Simulation summary

r2SCAN+rVV10 run on Cs2P3 (space group Fddd, no. 70) finished: computed band gap = 1.4 eV
HSE06 run on Rb3LiTc2O8 (space group P-3m1, no. 164) finished: computed band gap = 1.7 eV